First-principles data

tetragonal FePdNi (space group I4mm) | PET-OMat-S (machine-learned potential) | B$_0$: 154 GPa
cubic ZrNiCuZn (space group F$\bar{4}$3m), cobalt substitutional on nickel, 1 out of 8 | PET-OMat-S (machine-learned potential) | substitution energy: 0.5 eV
tetragonal GdVO$_4$(001) surface (space group I4$_1$/a), d$_{slab}$ = 8.5 Å | r2SCAN | maximum site-projected spin moment: 6.937 μB
rhombohedral Sr$_2$SnPbH$_{12}$ (space group R$\bar{3}$) | PBEsol | N(E) within ~0.4 eV of E$_F$: 0.073 states/eV per atom | mixing enthalpy with respect to R$\bar{3}$ SrPbH$_6$ and R$\bar{3}$ SrSnH$_6$: 1.222 meV per atom